First-principles data

According to optB88-vdW//rev-vdW-DF2, NH(ads) → H(ads) + N(ads) on Rh(111) at 4.0 nm⁻² C precoverage (supercell area of 1.01 nm²) (remark: the same calculation in rev-vdW-DF2 missed its lab check on clean surfaces' barriers; the layer rearranges into a higher form than its reference, and a lower one may exist) has an activation barrier relative to the adsorbed reactant of 1.25 eV.

According to r2SCAN+rVV10, pseudomorphic Hf on W(100) (3 monolayers) (remark: the slab's magnetism may be an artefact) has an electronic work function (EWF) of 4.23 eV, a closest film–substrate contact to W, first film layer of 2.87 Å, an abs(μ_spin) per atom (Hirshfeld, top layer) of 0.62 Bohr magnetons and a top-layer ε_d relative to E_F of 1.72 eV.

According to HSE06 on r2SCAN+rVV10 geometries, antipolar orthorhombic (Pbca) ZrO2 with Co on 3.12% of the cation sites and compensating vacancies on 1.56% of the O sites (stress-free, one quasi-random Zr31CoO63 cell) (remark: not checked against measurements) has a ΔE relative to the polar Pca2_1 phase of -4.4 meV per formula unit.

According to hybrid DFT (HSE06), Mo on Se's site beside a vacancy of Se in the same plane in free-standing monolayer 2H-MoSe2 (remark: not checked against measurements) has a complex binding energy (neutral defects, energy cost of separating the pair) of 0.48 eV.

According to transition-state theory on ωB97M-V//r2SCAN+rVV10, the reaction O-H* + Ir(acac)3 → O-Ir(acac)2* + Hacac (Ir(acac)3 = tris(acetylacetonato)iridium) at a full inhibitor layer of (dimethylamino)trimethylsilane (bound by SiMe3(NMe2) + H* → SiC3H9* + C2H7N; 0.7 per nm²) on methylated a-SiO2 slab modeling SiOCH, bearing 2.8 Si-CH3 groups and 1.4 OH groups per nm² (1.45 nm² surface unit cell, gas-phase pressure of 10 Pa) (remark: not checked against measurements; crowded by its periodic images; one patch of a glass that a learned potential made; the product can fall back, so it assumes a further step that takes 1 s; the slab may have a lower form; with estimated vibrations) has a log10 of the site-normalised net rate (s⁻¹) at 150 °C, parallel reactions not considered of -23.4, a log10 of the site-normalised net rate (s⁻¹) at 250 °C, parallel reactions not considered of -21.1 and a log10 of the site-normalised net rate (s⁻¹) at 350 °C, parallel reactions not considered of -17.7.

According to optB88-vdW//rev-vdW-DF2, F loss from MoF6* to give MoF5* and F* on the Si-terminated (112) facet of tetragonal-phase MoSi2 already carrying 7.3 H adatoms per nm² (supercell area of 1.24 nm²) (remark: the same calculation in rev-vdW-DF2 missed its lab check on clean surfaces' barriers; the surface itself rearranges; the layer rearranges into a higher form than its reference, and a lower one may exist; the saddle is mainly another motion than the bond's breaking) has a transition-state energy relative to the gas-phase reactant of -1.84 eV.

According to HSE06 on r2SCAN geometries, an O atom (bonded to 1 In and 2 Ga; 2.91 Å from the defect) at an O vacancy holding two H (charge 0; as two H on metals; the missing O was bonded to 2 In and 1 Ga; nearest metals Ga at 1.9 Å, In at 2.1 Å, In at 2.2 Å, Ga at 3.6 Å and In at 3.7 Å) in amorphous oxide of In and Ga in the atomic ratio 1:1 (remark: such values missed their lab check; a learned potential made the glass) has an oxygen-17 quadrupolar coupling C_Q of 2.96 MHz.

According to transition-state theory on r2SCAN+rVV10, the reaction OH* + CF3C2H4SH → C3H4F3S* + H2O on a-Al2O3 slab with 7.2 surface OH per nm² (1.11 nm² surface unit cell, gas-phase pressure of 10 Pa) (remark: not checked against measurements; one patch of a glass that a learned potential made; the slab has a lower form) has an E_a,des of the gaseous product at 250 °C (Arrhenius) of 0.83 eV, a log10 of the pre-exponential factor for product desorption in s⁻¹ at 250 °C of 15.6 and a log10 k_des (k_des in s⁻¹) for the gaseous product at 250 °C of 7.6.

According to r2SCAN+rVV10, GeH4 adsorbed on β-Si3N4(0001) with 6.0 NH2 and 6.0 NH per nm² (coverage 0.67 per nm², intact) (remark: not checked against measurements) has an energy of adsorption, negative when adsorption is favorable of -0.23 eV.

At the r2SCAN+rVV10 level, a free-standing Hf0.5Zr0.5O2 slab (parent phase: monoclinic P21/c, orientation: (100), cation layers: 6) (alternating Hf/Zr layers, coverage of 1 NH3 per 27 Å² surface cell on each side) (remark: not checked against measurements) shows a deviation of the cation interplanar spacing d_1,2 from its bulk value (planes indexed from the surface, averaged over the two film surfaces) of -1.5 %, a deviation of the cation interplanar spacing d_2,3 from its bulk value (planes indexed from the surface, averaged over the two film surfaces) of 0.2 % and a deviation of the cation interplanar spacing d_3,4 from its bulk value (planes indexed from the surface, averaged over the two film surfaces) of -0.3 %.

At the r2SCAN-D4//ωB97X-D3(BJ) level, the removal of C2H4 from gaseous AlBr3(C2H4) to leave AlBr3 (remark: not checked against measurements) shows a bond dissociation energy at 0 K of 0.53 eV.

At the rev-vdW-DF2 level, MoO2Br2(ads) on Mo(321) (remark: this method missed its lab check; some starts fell apart, so it may be short-lived) shows an E_ad (negative = bound) of -6.47 eV and a formation energy w.r.t. Mo(s) + HBr(g) + H2O(g) + H2(g) of -7.10 eV.

According to hybrid DFT (HSE06), a H_S center in 2H-tungsten disulfide (chemical potentials referenced to the elemental phases) (remark: not checked against measurements) has a defect formation enthalpy with the Fermi energy at midgap of 2.95 eV, a preferred defect charge q with the electron chemical potential at mid-gap of 0.00 e, a charge-state +1 formation energy (E_F at the VB maximum) of 2.71 eV, a charge-state 0 formation energy (E_F at the VB maximum) of 2.95 eV and a charge-state -1 formation energy (E_F at the VB maximum) of 3.91 eV.

At the r2SCAN+rVV10 level, Cl2 adsorbed on bare rutile TiO2(110) (coverage 0.87 per nm², intact) (remark: not checked against measurements; depends on the slab's thickness) shows an energy of adsorption, negative when adsorption is favorable of -0.58 eV.

At the LDA on r2SCAN+rVV10 geometries level, a short-circuited metal-insulator-metal stack (metal: Al(111), insulator: wurtzite Al0.67Sc0.33N(0001)) (8 cation planes thick, ordered alloy with zigzag chains of the rarer cation, fcc Al strained to fit the film, abrupt single-domain model, with 1/3 N added for each outermost cation at its top interface, polarized toward the top interface) (remark: the same calculation in HSE06 missed its lab check; an electrode reconstructed) shows a conduction-band offset from the electrode Fermi level (P away from the interface) of 0.59 eV, a Schottky barrier for electrons Φ_Bn (P toward the contact) of 0.57 eV, a p-type SBH (polarization away from the interface) of 2.18 eV and a hole Schottky barrier height with polarization pointing toward the interface of 2.20 eV.

At the PBEsol + a wind-force scattering model level, the Sb solute–vacancy exchange jump into a neighboring W site of tungsten (W) in Im-3m, #229 (migration path of 2.74 Å, initial-to-final site vector (0.5, 0.5, 0.5) in crystal coordinates) (remark: the same calculation in r2SCAN missed its lab check; its sign is often wrong in transition metals) shows a K (= Z*_w·ρ, j ∥ jump direction, negative along the electron flow) of 61 micro-ohm cm.